Crystal	Symmetry	System	Method	dNN(N–Sb) at q = -1 [Å]	N off-site displacement, q = -1 [Å]
monoclinic BiSbTe3	P2/m	nitrogen dopant on a tellurium site, ordered alloy, 2n site, 1 Sb + 2 Bi nearest neighbours at a mean 3.04 Å	r²SCAN+rVV10	2.08	0.98